Simulation summary

According to PBE0-D3(BJ)//ωB97X-D3(BJ), the gas-phase ion-pair formation e⁻ + 1,4-C6H4(NH2)2 → C6H7N2⁺ (SMILES [NH]c1ccc(N)cc1) + H⁻ + e⁻ (parent molecule: 1,4-diaminobenzene) (remark: not checked against measurements) has a minimum energy thermochemically required for the reaction at 0 K of 9.69 eV.